DFT results

## Sr4Al2TaNbO12 (I4/mmm)
r²SCAN results
crystal density: 5.990 g/cm^3
mean nearest-neighbour (NN) spacing: 2.083 Å
a: 5.561 Å
cell length c: 15.60 Å
average distance from Nb to its 6 nearest neighbors: 1.962 Å
average distance from Ta to its 6 nearest neighbors: 1.964 Å

## Hf2ZrC3(001) (Immm), slab thickness = 9.8 Å
GGA-PBEsol results
surface energy per unit area: 3.88 J m-2

## BiSb5Te6 (P3m1), iodine incorporated on the tellurium sublattice (site 1 of 6), on 1 of 18 sublattice sites
PBE+D3(BJ) results
a: 4.351 Å
cell length c: 23.29 Å
average nearest-neighbor distance at the 3-coordinate dopant site: 3.221 Å
volume change per atom: 1.147 %

## Ca3VCAs2 (P-6m2), neutral vanadium monovacancy, 28 atoms/cell
GGA-PBE results
average outward displacement of the defect's nearest neighbors: 0.362 Å
largest displacement of a host atom: 0.362 Å

## TiNbC2(11-20) (R-3m), slab thickness = 7.7 Å
GGA-PBEsol results
density of states N(E) averaged over approximately EF ± 0.2 eV: 0.352 states/eV per atom

## InAl2P3(11-20) (P3m1), slab thickness = 4.0 Å
HSEsol results
calculated lowest direct band-gap energy E_dir: 2.963 eV

## NbWSe4 (P-6m2), neutral niobium monovacancy, 54-site supercell, all Δμ = 0 relative to the elemental phases
r2SCAN+D3(BJ) results
defect formation energy: 4.89 eV

## Mg2TiGeO6 (R3), Cu substituting for Mg (site 1 of 2), 1 in 8
GGA-PBE results
a: 5.061 Å
cell length c: 13.94 Å
average nearest-neighbor distance at the 6-coordinate dopant site: 2.139 Å
volume change per atom: 0.074 %